Calculated properties

r²SCAN+rVV10 run on YCuMgTe3 (P21/m, No. 11) finished: mean atoms-in-molecules (AIM) charge on Y = 1.83 e, mean atoms-in-molecules (AIM) charge on Cu = 0.07 e, mean atoms-in-molecules (AIM) charge on Mg = 1.65 e, mean atoms-in-molecules (AIM) charge on Te = -1.18 e
r²SCAN+rVV10 run on BaZnBi2 (I4/mmm, No. 139) finished: mean atoms-in-molecules (AIM) charge on Ba = 1.25 e, mean atoms-in-molecules (AIM) charge on Zn = 0.22 e, mean atoms-in-molecules (AIM) charge on Bi = -0.73 e
DFT (r2SCAN) run on La5YMg6 (Cmmm, No. 65) finished: mean atoms-in-molecules (AIM) charge on La = 0.62 e, mean atoms-in-molecules (AIM) charge on Y = 0.96 e, mean atoms-in-molecules (AIM) charge on Mg = -0.68 e
DFT (r2SCAN) run on KInCl2F2 (P4/mmm, No. 123) finished: mean atoms-in-molecules (AIM) charge on K = 0.89 e, mean atoms-in-molecules (AIM) charge on In = 2.09 e, mean atoms-in-molecules (AIM) charge on Cl = -0.72 e, mean atoms-in-molecules (AIM) charge on F = -0.78 e
DFT (r2SCAN) run on ZrNi4Ge2 (P42/mnm, No. 136) finished: mean atoms-in-molecules (AIM) charge on Zr = 1.66 e, mean atoms-in-molecules (AIM) charge on Ni = -0.21 e, mean atoms-in-molecules (AIM) charge on Ge = -0.42 e
DFT (r2SCAN) run on Hf3ZnAl2 (P4/mmm, No. 123) finished: mean atoms-in-molecules (AIM) charge on Hf = 0.73 e, mean atoms-in-molecules (AIM) charge on Zn = -0.94 e, mean atoms-in-molecules (AIM) charge on Al = -0.63 e
r²SCAN+rVV10 run on C16H19CrS2 (P-1, No. 2) finished: mean atoms-in-molecules (AIM) charge on Cr = 1.31 e, mean atoms-in-molecules (AIM) charge on C = -0.08 e, mean atoms-in-molecules (AIM) charge on H = 0.04 e, mean atoms-in-molecules (AIM) charge on S = -0.41 e
DFT (r2SCAN) run on Fe2NiB2 (P4/mbm) finished: mean atoms-in-molecules (AIM) charge on Fe = 0.60 e, mean atoms-in-molecules (AIM) charge on Ni = -0.08 e, mean atoms-in-molecules (AIM) charge on B = -0.56 e
DFT (r2SCAN) run on V2Pd4Au3 (C2/m, No. 12) finished: mean atoms-in-molecules (AIM) charge on V = 1.16 e, mean atoms-in-molecules (AIM) charge on Pd = -0.29 e, mean atoms-in-molecules (AIM) charge on Au = -0.39 e
r²SCAN+rVV10 run on C16H28N6O18P4Zn2 (P-1, No. 2) finished: mean atoms-in-molecules (AIM) charge on N = -1.28 e, mean atoms-in-molecules (AIM) charge on H = 0.28 e, mean atoms-in-molecules (AIM) charge on Zn = 1.42 e, mean atoms-in-molecules (AIM) charge on C = 0.50 e, mean atoms-in-molecules (AIM) charge on P = 3.63 e, mean atoms-in-molecules (AIM) charge on O = -1.42 e
DFT (r2SCAN) run on Rb2U3O8(SeO3)2 (P-1) finished: mean atoms-in-molecules (AIM) charge on Rb = 0.91 e, mean atoms-in-molecules (AIM) charge on U = 3.06 e, mean atoms-in-molecules (AIM) charge on Se = 2.10 e, mean atoms-in-molecules (AIM) charge on O = -1.08 e
DFT (r2SCAN) run on Sc5Mg4Ti (P4/mmm, No. 123) finished: mean atoms-in-molecules (AIM) charge on Sc = 0.82 e, mean atoms-in-molecules (AIM) charge on Mg = -0.59 e, mean atoms-in-molecules (AIM) charge on Ti = -1.78 e